- PtS$_{8}$Sn$_{3}$ [P2/m]: SevenNet-l3i5+D3(BJ) (machine-learned potential) bulk modulus 41 GPa